{"compound": "SiGe", "space_group": "P21", "system": "-3% uniaxial strain along [100], other dimensions held", "method": "r2SCAN meta-GGA", "min. optical phonon freq. at Γ (imag. as negative) [cm^-1]": 73.85, "ε∞ (isotropic average)": 21.46, "n_avg (long-wavelength limit, mean over directions)": 4.633}
{"compound": "BiIn2O8W", "space_group": "Cmmm", "method": "vdW-DF-C09", "volume per atom [Å³/atom]": 13.3}
{"compound": "Al2As3CdGeSb", "space_group": "Cm", "method": "GGA-PBEsol", "remark": "doubtful", "effective mass of electrons [m_e]": 0.06}
{"compound": "NbO", "space_group": "Pm-3m", "system": "+1% uniaxial strain along [111], other dimensions held", "method": "N12", "DOS within ~0.2 eV of EF [states/eV per atom]": 0.383, "elastic strain energy [meV/atom]": 1.282, "σ (uniaxial, tension positive) [GPa]": 4.095}
{"compound": "CdHg3Te2Se2", "space_group": "C2", "method": "HISS", "directionally averaged hole effective mass (harmonic mean) [m_e]": 0.115, "excess enthalpy over a mechanical mixture of I-42m CdHg3Se4 and I-42m CdHg3Te4 [meV/atom]": 7.912}
{"compound": "MoPt3", "space_group": "Pmmn", "system": "+1.6% biaxial strain in the (100) plane, other dimensions held", "method": "PET-OMat-S (machine-learned potential)", "min. optical phonon freq. at Γ (imag. as negative) [cm^-1]": 63.81}
{"compound": "AgAs2AuCs4", "space_group": "C2/m", "method": "GGA-PBEsol", "volume per atom [Å³/atom]": 34.9}
{"compound": "CdPb4Te5", "space_group": "Immm", "method": "GFN1-xTB (tight binding)", "volume per atom [Å³/atom]": 30.0}
{"compound": "BeCd3Te4", "space_group": "Amm2", "method": "GGA-PBEsol", "calculated VBM–CBM gap [eV]": 0.99}
{"compound": "ordered Mg0.5Hg0.25Zn0.25Te0.25S0.75", "space_group": "Cm", "method": "PBEsol+U", "volume per atom [Å³/atom]": 24.3}
{"compound": "S2SnTe2Ti", "space_group": "P3m1", "method": "r2SCAN meta-GGA", "calculated VBM–CBM gap [eV]": 0.00}
{"compound": "CsKPbF6", "space_group": "P3m1", "method": "r2SCAN meta-GGA", "max. Γ phonon freq. (computed cell) [cm^-1]": 506.7}
{"compound": "ordered In1.5Ga0.5STe2", "space_group": "P1", "method": "TASK", "directionally averaged hole effective mass (harmonic mean) [m_e]": 0.524}
{"compound": "LaYSeS", "space_group": "Cm", "method": "HSE12s", "DOS within ~0.4 eV of EF [states/eV per atom]": 0.360}
{"compound": "W2MoSiC4", "space_group": "P3m1", "method": "r2SCAN meta-GGA", "a-axis lattice constant [Å]": 3.128, "c-axis length [Å]": 11.44, "density [g/cm³]": 9.244, "avg. NN distance rNN [Å]": 1.961}
{"compound": "AgAl2LaZn", "space_group": "I-4m2", "method": "HSE06 hybrid DFT", "DOS within ~0.2 eV of EF [states/eV per atom]": 0.341, "Voigt–Reuss–Hill shear modulus [GPa]": 45.13, "isotropic Young's modulus in the Voigt–Reuss–Hill (VRH) scheme [GPa]": 112.8, "elastic stiffness constant C11 [GPa]": 140.1, "elastic stiffness constant C12 [GPa]": 29.90, "elastic stiffness constant C13 [GPa]": 54.17}